Simulation summary

crystal & case & functional & remark & ground-state Bader charge of Cu [e] & final-state partial charge on Cu from Bader analysis, including the charge of the core hole [e] \\
\hline
pristine copper (111) substrate & surface Cu atom (bonded to 9 Cu, and to 2 F of the adsorbate; 0.1 Å above the adsorbate-free surface's top heavy atom) beside reacted BrF3 (split into Br (on Cu) and 3 × F (on Cu)), surface concentration Γ = 1.14 nm⁻² & r²SCAN on r²SCAN+rVV10 geometries & other products may be lower & 0.33 & 0.83 \\